PoBiBr in P3m1 was studied in PET-MAD-S 1.6+D3(BJ) (machine-learned potential), where its cell volume per atom equals 35.3 Å³/atom.
Within DFT-r2SCAN, a Bi-on-Cr substitution in L12 CrPt<sub>3</sub> (1 in every 8 substituted) is found to have a mean density of states in a window of roughly ±0.4 eV centred on E<sub>F</sub> of 1.070 states/eV per atom, a spin polarisation of the electronic states near the Fermi level of 48.62 % and a largest local magnetic moment (spin contribution) of 3.319 μ_B.
Bi substituting for Hf in ScHfN2 in P4/mmm (1 in 8) was studied in DFT-HSE06, where its ΔE<sub>sub</sub> equals 7.82 eV.
Within DFT-HSE06, Hf substituting for Sc in Sc4Rh7Ge6 in Im-3m (1 in 8) is found to have a mean density of states in a window of roughly ±0.4 eV centred on E<sub>F</sub> of 0.324 states/eV per atom.
Within DFT-r2SCAN, a P-on-N substitution (site 1 of 2) in Zr<sub>7</sub>C<sub>3</sub>N<sub>4</sub> in C2/m (1 in every 12 substituted) is found to have an a-axis lattice constant of 5.730 Å, a b lattice parameter of 3.309 Å, a c-axis lattice parameter of 19.00 Å, an average bond length at the dopant site (6 nearest neighbors) of 2.496 Å and a volume change per atom of 2.351 %.
The (010) surface of Mg3S2Se in Cc (12.2 Å film) was studied in HISS, where its ionization potential (IP) equals 7.32 eV.
a Ta<sub>2</sub>AlC MAX phase(10-10) slab in P6<sub>3</sub>/mmc (8.0 Å thick film) was studied in r²SCAN+SOC (remark: doubtful: it includes the strain energy of another functional's geometry), where its surface energy per unit area equals 3.10 J/m².
CuGa3AsPTe2 in I212121 was studied in PET-MAD-S 1.6+D3(BJ) (machine-learned potential), where its formation energy equals -0.38 eV/atom.
Within DFT-PBEsol, a thin (001)-oriented layer of BaY<sub>3</sub>Ru (around 13 Å in thickness, indices relative to the ordered structure's axes) is found to have an a-axis lattice constant of 6.083 Å, a b lattice parameter of 7.820 Å, an average nearest-neighbor distance ⟨d<sub>NN</sub>⟩ of 2.908 Å and a thickness excluding van der Waals radii of 11.69 Å.
Within DFT-r2SCAN, a MnRu<sub>5</sub>Al<sub>4</sub>(110) slab in P4/mmm (6.3 Å thick film) is found to have a mean density of states in a window of roughly ±0.2 eV centred on E<sub>F</sub> of 0.818 states/eV per atom, a spin polarisation of the electronic states near the Fermi level of -8.03 % and a largest local magnetic moment (spin contribution) of 3.531 μ_B.
Nb<sub>2</sub>CrRuN<sub>2</sub> in P4mm was studied in DFT-r2SCAN, where its formation energy equals -0.75 eV/atom.
Within r²SCAN+SOC, Sc<sub>4</sub>AgZn in P4/mmm is found to have a formation energy of -0.20 eV/atom.
Within DFT-r2SCAN, Cr in Pm-3n is found to have a mean density of states in a window of roughly ±0.2 eV centred on E<sub>F</sub> of 0.509 states/eV per atom.
Within BEEF-vdW, TaPd<sub>9</sub>Ga<sub>2</sub> in P4/mmm is found to have a mean density of states in a window of roughly ±0.4 eV centred on E<sub>F</sub> of 0.456 states/eV per atom.
Within DFT-PBEsol, a neutral Nb-on-Co antisite (next to 4 Co, 2 Cr and 6 Nb) in NbCrCo in Amm2 (vs. pure elements, 36 atoms/cell) is found to have an E<sub>form</sub> of 1.31 eV.
Within SevenNet-0 (machine-learned potential), PdNi<sub>5</sub> in P-3m1 is found to have a formation energy of 0.07 eV/atom.
Within r²SCAN+rVV10, a TaCo(10-10) slab in P6<sub>3</sub>/mmc (12.9 Å thick film) is found to have a calculated bandgap energy of 0.00 eV.
Sc<sub>2</sub>Ti<sub>2</sub>Ni<sub>8</sub>Al<sub>3</sub>Ga in Cm was studied in DFT-r2SCAN, where its average nearest-neighbor distance around Al (CN = 6) equals 2.411 Å and its average nearest-neighbor distance around Ga (CN = 6) equals 2.414 Å.
Within PBEsol+DMFT, Pt substituting for Ni (next to 4 Mn and 8 Ni) in MnFe2Pd4Ni5 in P4/mmm (20% Pt) is found to have a maximum dynamically screened moment of a d shell in the paramagnetic state of 3.720 μ_B and a largest instantaneous d-shell moment m<sub>inst</sub> of 3.857 μ_B.
Within r²SCAN+D4, an Ag<sub>3</sub>BrI<sub>2</sub>(100) slab in Imm2 (11.3 Å thick film) is found to have a calculated bandgap energy of 1.96 eV.
Within PET-OMAD-S (machine-learned potential), a neutral vacancy on the B sublattice in BaLaPt<sub>8</sub>B<sub>2</sub> in P6/mmm (vs. pure elements, 36 atoms/cell) is found to have an E<sub>form</sub> of 0.87 eV.
Within PBEsol+DMFT, a thin (10-10)-oriented layer of CoPt (thickness t ≈ 9 Å) is found to have a maximum dynamically screened moment of a d shell in the paramagnetic state of 1.583 μ_B, a largest instantaneous d-shell moment m<sub>inst</sub> of 1.893 μ_B and a quasiparticle mass enhancement of 3.138.
GaAl<sub>4</sub>N<sub>5</sub> in I4/m was studied in r²SCAN+rVV10, where its calculated width of the largest electronic gap close to E<sub>F</sub> equals 4.113 eV and its calculated energy gap between occupied and unoccupied states equals 4.113 eV.
Within DFT-PBEsol, a SrAgAl<sub>2</sub>Si(100) slab in Imm2 (6.3 Å thick film) (remark: doubtful) is found to have a mean density of states in a window of roughly ±0.2 eV centred on E<sub>F</sub> of 0.615 states/eV per atom.